Formula, System, Theory, Remark, Result
non-crystalline SiO₂ with 4.1 surface OH groups per square nanometer, "reaction C6H15Si* + H2 → C6H16Si + H* at a full inhibitor layer of butyl(dimethylamino)dimethylsilane (bound by SiMe2(nBu)(NMe2) + H* → SiC6H15* + C2H7N; 2.1 per nm²), 1.45 nm² slab cell, gas phase at 10 Pa", transition-state theory on rev-vdW-DF2//r2SCAN+rVV10, r2SCAN+rVV10 missed its lab check on layers' densities and losses; one patch of a glass that a learned potential made; the slab has a lower form, "log10(net TOF / s⁻¹) at 150 °C, without competing reactions -27.2; log10(net TOF / s⁻¹) at 250 °C, without competing reactions -21.6; log10(net TOF / s⁻¹) at 350 °C, without competing reactions -17.8; log10(net TOF / s⁻¹) at 450 °C, without competing reactions -15.0"
non-crystalline HfO₂ with 6.7 surface OH groups per square nanometer, "reaction [C4H9S]* + ZnEt2 → Et* + [C4H9S]ZnEt (ZnEt2 = diethylzinc) at a full inhibitor layer of butanethiol (bound by BuSH + OH* → C4H9S* + H2O; 3.3 per nm²), less one molecule per cell,, 1.19 nm² slab cell, gas phase at 10 Pa", transition-state theory on r2SCAN+rVV10, "not checked against measurements; one patch of a glass that a learned potential made; the product can fall back, so it assumes a further step that takes 1 s; with estimated vibrations", "log10(net TOF / s⁻¹) at 150 °C, without competing reactions -15.0; log10(net TOF / s⁻¹) at 250 °C, without competing reactions -12.9; log10(net TOF / s⁻¹) at 350 °C, without competing reactions -10.1"
TiN(100) (clean surface), "reaction ZnEt2 → ZnEt* + Et* (ZnEt2 = diethylzinc) at a full inhibitor layer of butanethiol (bound by BuSH → C4H9S* + ½ H2; 5.6 per nm²), less one molecule per cell,, 1.78 nm² slab cell, gas phase at 10 Pa", transition-state theory on optB88-vdW//r2SCAN+rVV10, "not checked against measurements; from a constrained structure, not a true saddle; other bonds change too; the inhibitors move aside, over an unknown barrier; the product can fall back, so it assumes a further step that takes 1 s; the reference layer relaxed to a lower form; the top may be a constrained point on the way into the layer; with estimated vibrations", "log10(net TOF / s⁻¹) at 150 °C, without competing reactions -11.6; log10(net TOF / s⁻¹) at 250 °C, without competing reactions -12.0; log10(net TOF / s⁻¹) at 350 °C, without competing reactions -12.2"
"amorphous Ta₂O₅ with 4.7 OH/nm², functionalized by O-H* + MoO₂Br₂ → O-MoO₂Br* + HBr", "reaction MoO2Br* + H2 → MoHOBr(OH)*, in-plane cell area 1.27 nm²", r2SCAN+rVV10, one patch of a glass that a learned potential made; the precursor's own reaction is doubtful; the reference surface relaxed to a lower form; the slab has a lower form, Bader net atomic charge of the reacting Mo at the saddle point 2.52 e; Bader net atomic charge of the reacting O at the saddle point -1.05 e
β-Si3N4(0001) with 6.0 Si-H and 6.0 NH per nm², "reaction Si-H* + RuCp2 → Si-Ru(C5H5)* + CpH (RuCp2 = bis(cyclopentadienyl)ruthenium), 1.50 nm² cell, gas at 10 Pa", transition-state theory on ωB97M-V//r2SCAN+rVV10, r2SCAN+rVV10 missed its lab check on sticking probabilities; a lower path may exist, "Arrhenius activation energy for reaction from the adsorbed state (250 °C) 3.05 eV; log10 k_fwd (k_fwd in s⁻¹, adsorbed reactant) at 250 °C -16.7; log10 of the reverse rate constant in s⁻¹ at 250 °C 6.4; log10 of the probability of reaction per gas-surface collision at 250 °C -27.3"
bare Cu(111), "reaction Ru(tmm)(CO)3 → Ru(tmm)(CO)2* + CO* (Ru(tmm)(CO)3 = tricarbonyl(trimethylenemethane)ruthenium) at a full inhibitor layer of thiophene (bound by thiophene → C4H3S* + ½ H2; 4.7 per nm²), less one molecule per cell,, 1.48 nm² cell, gas at 10 Pa", transition-state theory on r2SCAN+rVV10, "not checked against measurements; from a constrained structure, not a true saddle; the inhibitors move aside, over an unknown barrier; with estimated vibrations", "log10(A / s⁻¹) for the reaction from the adsorbed state at 250 °C 12.6; log10 k_fwd (k_fwd in s⁻¹, adsorbed reactant) at 250 °C -6.3"
clean (0001) surface of ruthenium, "reaction Hf(NMe2)4 → C8H23HfN4* + H* (by C-H scission; Hf(NMe2)4 = tetrakis(dimethylamido)hafnium) at a full inhibitor layer of pentanenitrile (bound by BuCN → C5H8N* + ½ H2; 2.5 per nm²), less one molecule per cell,, 1.57 nm² slab cell, gas phase at 10 Pa", transition-state theory on optB88-vdW//r2SCAN+rVV10, not checked against measurements; a higher saddle may lie on the way; an unconfirmed saddle; no path to this product was searched; with estimated vibrations, log10 of the reverse rate constant in s⁻¹ at 250 °C 6.8
"Si(100)-(2×1):NH₂,H (one pair per dimer, NH₂ confined to one side of the dimer row)", "reaction [C4H9S]* + HfCl4 → Cl* + [C4H9S]HfCl3 at a full inhibitor layer of butanethiol (bound by BuSH + NH2* → C4H9S* + NH3; 3.4 per nm²), less one molecule per cell,, in-plane cell area 1.18 nm²", optB88-vdW//r2SCAN+rVV10, not checked against measurements; an unconfirmed saddle, saddle-point energy relative to the isolated reactants -0.30 eV; activation energy E_a referenced to the adsorbed state 1.27 eV
clean (110) surface of tungsten, "reaction [C3H4F3S]* + HfCl4 → Cl* + [C3H4F3S]HfCl3 at a full inhibitor layer of CF3C2H4SH (bound by CF3C2H4SH → C3H4SF3* + ½ H2; 6.1 per nm²), 1.48 nm² slab cell, gas phase at 10 Pa", transition-state theory on rev-vdW-DF2//r2SCAN+rVV10, "not checked against measurements; a structure isn't fully relaxed; from a constrained structure, not a true saddle; with estimated vibrations", "log10 k_fwd (k_fwd in s⁻¹, adsorbed reactant) at 250 °C -36.0"
dimerized Ge(100)-(2×1) surface saturated with one H atom per dimer atom, "reaction Ge-H* + HfCl4 → Ge-HfCl3* + HCl, in-plane cell area 1.28 nm²", rev-vdW-DF2//r2SCAN+rVV10, not checked against measurements, energy of the adsorbed products relative to the separated reactants 0.72 eV; ΔE_r for non-interacting reactants going to non-interacting products 1.08 eV; desorption energy E_des of the gas-phase product 0.36 eV
bare RuO2(110), "HfCl4 adsorbed, 1.18 nm² cell, gas at 10 Pa", transition-state theory on optB88-vdW//r2SCAN+rVV10, not checked against measurements; its electronic state is in doubt; r2SCAN+rVV10's magnetism here may be an artefact, "log10 of the equilibrium fractional coverage by the intact molecule at 250 °C, ignoring reactions 0.0"
"O-precovered Mo(110) (θ = 0.5 ML, threefold hollows, 2×1 structure)", "MoCl5 adsorbed on a full inhibitor layer of (dimethylamino)trimethylsilane (bound by SiMe3(NMe2) → SiC3H9* + C2H6N*; 1.1 per nm²), less one molecule per cell,, in-plane cell area 1.82 nm²", r2SCAN+rVV10, -, "closest Mo···O contact, Mo of the molecule to O of the surface 2.21 angstrom; closest Cl···Mo contact, Cl of the molecule to Mo of the surface 2.49 angstrom; height of the precursor's Mo relative to the undisturbed layer's topmost non-H atom -0.6 angstrom; Bader charge of the adsorbate -0.95 e"